Formula & Space group & Case & Functional & Work function Φ [eV] \\
\hline
InSc2S & No. 166 & (11-20) surface plane, 3.5-Å-thick slab & HSE06 & 3.48 \\